With hybrid DFT (HSE06), we obtain for Al5RhY (space group P4/mmm) (remark: doubtful) an electronic DOS in a window of about ±0.4 eV centered on the Fermi energy of 0.199 states/eV per atom. Calculations on Co2Sc2Si (space group C2/m) with DFT (PBEsol) yield an electronic DOS in a window of about ±0.4 eV centered on the Fermi energy of 0.931 states/eV per atom.